Calculated properties

We ran ωB97M-V//ωB97X-D3(BJ) on the vapor-phase ligand metathesis of BBr3 with Al(C2H5)3 giving BBr2CH2CH3 and Al(C2H5)2Br (remark: not checked against measurements) and found that its enthalpy change from reactants to products at 298 K is -139.7 kJ/mol, its Gibbs free energy of reaction at 100 °C and 1 bar is -143.2 kJ/mol, its Gibbs free energy of reaction at 200 °C and 1 bar is -144.3 kJ/mol, its Gibbs free energy of reaction at 300 °C and 1 bar is -145.3 kJ/mol and its Gibbs free energy of reaction at 400 °C and 1 bar is -146.2 kJ/mol.

We ran ωB97M-V//ωB97X-D3(BJ) on the gas-phase abstraction Nb(CH3)3Cl2 + O → Nb(CH2)(CH3)2Cl2 + OH (remark: this method missed its lab check on transition metals' reaction enthalpies; a species has a lower, rearranged form) and found that its enthalpy change from reactants to products at 298 K is -24.6 kJ/mol, its Gibbs free energy of reaction at 100 °C and 1 bar is -38.3 kJ/mol, its Gibbs free energy of reaction at 200 °C and 1 bar is -42.4 kJ/mol, its Gibbs free energy of reaction at 300 °C and 1 bar is -46.7 kJ/mol and its Gibbs free energy of reaction at 400 °C and 1 bar is -51.0 kJ/mol.

When the gas-phase protolysis RuCl2(CO)3 + HCOOH → Ru(HCOO)Cl(CO)3 + HCl is calculated with PW6B95-D3(BJ)//ωB97X-D3(BJ) (remark: the same calculation in ωB97M-V missed its lab check on transition metals' reaction enthalpies), the enthalpy change from reactants to products at 298 K is -37.6 kJ/mol.

We ran PW6B95-D3(BJ)//ωB97X-D3(BJ) on the vapor-phase ligand metathesis of Al(C2H5)2Cl with Zn(C2H5)2 giving Al(C2H5)3 and Zn(C2H5)Cl (remark: not checked against measurements) and found that its enthalpy change from reactants to products at 298 K is 12.2 kJ/mol.

When the gas-phase formation of Ti(NH2)2F2 and HF from Ti(NH2)F3 and NH3 by protonolysis is calculated with ωB97M-V//ωB97X-D3(BJ) (remark: this method missed its lab check on transition metals' reaction enthalpies), the enthalpy change from reactants to products at 298 K is 98.2 kJ/mol, the Gibbs free energy of reaction at 100 °C and 1 bar is 100.8 kJ/mol, the Gibbs free energy of reaction at 200 °C and 1 bar is 100.9 kJ/mol, the Gibbs free energy of reaction at 300 °C and 1 bar is 100.7 kJ/mol and the Gibbs free energy of reaction at 400 °C and 1 bar is 100.3 kJ/mol.

We ran PW6B95-D3(BJ)//ωB97X-D3(BJ) on the gas-phase abstraction SiH(CH3)3 + NH2 → SiH(CH2)(CH3)2 + NH3 and found that its enthalpy change from reactants to products at 298 K is -22.8 kJ/mol.

We ran PBE0-D3(BJ)//ωB97X-D3(BJ) on the gas-phase reaction Hf(CH3)2Cp2 + SiCl(OSiH3)3 → Hf(CH3)2CpCl + Si(OSiH3)3(cyclo[CHCHCHCHCH]) (second reactant: a molecular model of a chloride; surface modeled: silica) (remark: not checked against measurements) and found that its enthalpy change from reactants to products at 298 K is 48.6 kJ/mol.

We ran ωB97M-V//ωB97X-D3(BJ) on the formation of V(SiClF2)Cl3 from VCl4 and SiF2 via gas-phase insertion (remark: this method missed its lab check on transition metals' reaction enthalpies) and found that its enthalpy change from reactants to products at 298 K is -119.3 kJ/mol, its Gibbs free energy of reaction at 100 °C and 1 bar is -62.7 kJ/mol, its Gibbs free energy of reaction at 200 °C and 1 bar is -46.3 kJ/mol, its Gibbs free energy of reaction at 300 °C and 1 bar is -29.9 kJ/mol and its Gibbs free energy of reaction at 400 °C and 1 bar is -13.5 kJ/mol.

We ran PW6B95-D3(BJ)//ωB97X-D3(BJ) on the gas-phase ligand exchange Ir(Me-amd)(CO)2 + SiH3N(CH3)2 → Ir(N(CH3)2)(CO)2 + SiH3N(C(CH3)(NCH3))(CH3) (Me-amd: N,N'-dimethylacetamidinate) (remark: not checked against measurements) and found that its enthalpy change from reactants to products at 298 K is 99.7 kJ/mol.

We ran r²SCAN-D4//ωB97X-D3(BJ) on the gas-phase oxidative addition Rh(acac)(CO) + H2S → RhH(acac)(SH)(CO) (acac: acetylacetonate) (remark: the same calculation in ωB97M-V missed its lab check on transition metals' reaction enthalpies) and found that its enthalpy change from reactants to products at 298 K is -143.1 kJ/mol.

We ran r²SCAN-D4//ωB97X-D3(BJ) on the gas-phase protolysis Ir(EtCp)(CO)2 + N2H4 → Ir(NH2NH)(CO)2 + EtCpH (EtCpH: 1-ethylcyclopentadiene) (remark: the same calculation in ωB97M-V missed its lab check on transition metals' reaction enthalpies) and found that its enthalpy change from reactants to products at 298 K is 73.5 kJ/mol.

When the vapor-phase ligand metathesis of ScBr3 with SiH2I2 giving ScBr2I and SiH2BrI is calculated with PBE0-D3(BJ)//ωB97X-D3(BJ) (remark: not checked against measurements), the enthalpy change from reactants to products at 298 K is 3.2 kJ/mol.